First-principles data

| crystal | symmetry | method | remark | mixing energy relative to Mo2Mn3Co and Mo2V3Co in the R-3m structure [meV per atom] |
|---|---|---|---|---|
| Mo2Mn2VCo | C2/m | LDA (VWN) | doubtful: it includes the strain energy of another functional's geometry | -36.89 |